First-principles data

We ran HSE06 on r2SCAN geometries on a Zn atom (bonded to 4 O at 1.90 to 2.06 Å) (the higher in coupling of 2 such) in amorphous Ga-Zn-O with Ga:Zn = 1:1 (pristine, quenched model 3) (remark: such values missed their lab check; a learned potential made the glass) and found that its ⁶⁷Zn quadrupolar coupling constant C_Q is 25.2 MHz.
When H_i defect in amorphous In-W oxide, cation ratio In:W = 14:1 (156-atom supercell, sample 6, E_F at the CBM, referenced to ½H2) is calculated with r2SCAN (remark: a learned potential made the glass; not checked against measurements), the minimum formation energy among the sites for charge +1 is -1.72 eV and the ΔE_f(q = -1) at the lowest-energy site, with q = -1 limited to the hydride is 1.12 eV.
When the reaction cyclo[CCHCHCHCHCH]* → cyclo[CCCHCHCHCH]* + H* on Pt(111) is calculated with harmonic transition-state theory on rev-vdW-DF2 (remark: this method missed its lab check on barriers), the log10 of the forward rate constant in s⁻¹ at 200 °C is 6.6, the log10 of the forward rate constant in s⁻¹ at 300 °C is 8.1, the log10 of the forward rate constant in s⁻¹ at 400 °C is 9.1 and the log10 of the backward rate constant in site⁻¹ s⁻¹ at 300 °C and unit coverages is 5.9.
When Ga on Ge's site next to S on Ge's site in diamond-cubic Ge (Fd-3m) (at the measured lattice, charge 0, spin 1/2, about C3v symmetry, nucleus: Ge with 4 Ge at 2.45 to 2.46 Å, 3.94 Å from the atom with the most spin, mean of 6 alike) is calculated with r2SCAN on HSE06 geometries (remark: the cell is far too small for this state; sensitive to the k-mesh), the atomic spin population (Voronoi partitioning) is 0.015 electrons.
We ran HISS on a nickel interstitial defect complexed with a substitutional indium dopant in Si (spin magnetic moments of 0 and 1 μB in charge states +1 and 0, respectively) (remark: this method missed its lab check) and found that its ε(0/+) − E_v is 0.12 eV and its E_c − ε(0/+) is 1.30 eV.
We ran r2SCAN on hafnium on the yttrium site complexed with aluminum on the yttrium site in cubic O3Y2 (most stable configuration of each charge state) (remark: the supercell may bias an open shell's anisotropy; unreliable, as a carrier is only weakly bound; not checked against measurements) and found that its algebraically smallest eigenvalue of P_ij, the elastic dipole tensor, in the 0 charge state (positive if the crystal expands) is -22.2 eV, its middle principal value of the elastic dipole tensor P_ij at q = 0 (positive = expands the crystal) is -9.5 eV and its largest principal value of the elastic dipole tensor in charge state 0 (positive for lattice expansion) is -7.4 eV.
We ran r2SCAN on arsenic on the oxygen site in monoclinic O2Zr (O site in a shell of 3 Zr, mean radius 2.09 Å, charge states +5 and +4 with net moments of 0 μB and 1 μB respectively, the +4 state being metastable) (remark: it has rearranged away from the named sites; one charge is never the lowest (negative U)) and found that its generalised configuration coordinate offset ΔQ between the +5 and +4 charge states is 5.97 amu^½ Å and its ΔR_max between charge states +5 and +4 is 0.50 Å.
We ran HSE06 on interstitial O in amorphous In-Ga-Zn oxide (In:Ga:Zn = 4:2:3) (at a site where it rests at charge 0 as a peroxide ion, with O bonded to In at 2.14 Å, In at 2.25 Å, In at 2.34 Å, and O bonded to In at 2.15 Å, Fermi level at the conduction band minimum, against ½O2) (remark: a learned potential made the glass; not checked against measurements, and a related check on crystals missed; a single hole may be bound too weakly; one site in one model) and found that its defect formation energy, q = -1 is 0.72 eV.
We ran HSE06-D3(BJ) on r2SCAN+rVV10 geometries on one O atom on freestanding h-BN monolayer with a 4-atom nanopore (one B and its 3 nearest neighbours missing) (remark: barely checked against measurements) and found that its adsorption energy at the most favorable site (isolated-atom reference, positive if exothermic) is 9.28 eV, its energy relative to ½ O2, at its deepest site is -6.60 eV and its deepest-site energy with respect to the adsorbed atom on the undefected layer is -7.88 eV.
When an In atom (bonded to 6 O; 3.30 Å from the defect) at interstitial H (charge -1; as H on metal; nearest metals Ga at 1.6 Å, In at 1.9 Å, Zn at 2.7 Å, Zn at 3.0 Å and Ga at 3.2 Å) in In-Ga-Zn oxide (amorphous, 2:1:3 metal atomic ratio) is calculated with r2SCAN (remark: such values missed their lab check, which had only other elements; a learned potential made the glass; usually not the lowest form at this charge), the quadrupole coupling constant C_Q of ¹¹⁵In is 228 MHz and the electric-field-gradient (EFG) asymmetry η is 0.24.
We ran HSE06 on r2SCAN geometries on an O atom (bonded to 2 In and 1 Ga; 3.16 Å from the defect) at an O vacancy holding two H (charge +2; as one H on metal and a hydroxyl; the missing O was bonded to 2 In and 2 Ga; nearest metals Ga at 1.9 Å, In at 2.2 Å, In at 2.3 Å, Ga at 3.3 Å and Ga at 3.5 Å) in amorphous In-Ga-O with In:Ga = 2:1 (remark: such values missed their lab check; a learned potential made the glass) and found that its ¹⁷O C_Q is 3.46 MHz.
When a subsurface S interstitial at the Ir(211) stepped surface (1.4 S nm⁻², minimum-energy site for 2.15 Å ≤ depth ≤ 4.3 Å) is calculated with rev-vdW-DF2 (remark: this method missed its lab check on pure metals; metastable, as a structure with a displaced host atom lies over 1 eV lower), the absorption energy (S referenced to gas-phase H2S − H2, negative = exothermic) is 4.56 eV and the energy relative to the S adatom is 7.10 eV.
We ran rev-vdW-DF2 on the band of the skeletal bend at CH bonded to two C and Rh (mixed with the skeletal bend at Rh bonded to two C and 9 Rh; the highest in wavenumber of 3 such; one mode per cell) at the reacting site before the step C5H5* + H* → CpH (earlier: CpH dissociates at a bond to H) on pristine Rh(111) (supercell cross-section 1.0 nm²) (remark: not checked against measurements) and found that its IR band intensity per simulation cell (electric field along the surface normal) is 0.1 km/mol.
We ran PBEsol ΔSCF on r2SCAN geometries on interstitial oxygen complexed with zirconium on the gallium site in monoclinic Ga2O3 (charge -1, on the Ga site with 6 O at 1.94 to 2.07 Å, atom: Zr with 7 O at 2.04 to 2.33 Å, part of the defect) (remark: such values missed their lab check, which had only other elements) and found that its Zr 3d core-level binding energy shift relative to substitutional Zr on the Ga site in charge state +1 is -1.57 eV.
We ran r2SCAN on r2SCAN+rVV10 geometries on a surface O atom (bonded to H and 3 Zn; level with the adsorbate-free surface's top heavy atom) beside reacted acetic acid (split into C2H3O2 (on Zn) and H (on O)) on pristine (10-10)-oriented slab of wurtzite-phase ZnO (0.75 nm⁻² coverage) (remark: other products may be lower) and found that its initial-state Bader charge of O (no core hole) is -1.30 e and its Q_Bader of O (final state, incl. core-hole charge) is -0.84 e.
When an ordered monolayer of the carboxylic acid C5H10O2 (R-COOH → RCOO* + H*, R = butyl, H* on a surface anion) on adsorbate-free GaN(10-10) (packing density 3.04 molecules/nm², 1 per supercell) is calculated with r2SCAN+rVV10 on rev-vdW-DF2 geometries (remark: this kind of calculation missed its lab check; such changes were mostly too negative), the ΔΦ (vacuum level shift, no band bending) is -1.34 eV.